Computed values

fluorite silicon dioxide, under 8 GPa; GGA-PBE; enthalpy with the Pa-3 phase taken as zero 711.4 meV per atom